When interstitial Co in 4H-SiC (polytype 4H, +1 charge state, 2 unpaired electrons, without free-carrier scattering, averaged over all directions) is calculated with r²SCAN + T-matrix and Boltzmann transport (remark: this method missed its lab check on dopants that give free carriers; the defect's scattering is probably a little low; leaves out scattering by the defect's spin or reorientation), the phononic thermal conductivity at 300 K with 1 × 10¹⁷ defects per cubic centimeter is 427 W m-1 K-1, the phonon thermal conductivity at 300 K and a defect density of 1 × 10¹⁸ cm⁻³ is 413 W m-1 K-1, the κ_lat(300 K) at a defect concentration of 1×10¹⁹ cm⁻³ is 342 W m-1 K-1 and the κL at 300 K with 1 × 10²⁰ defects/cm³ is 193 W m-1 K-1.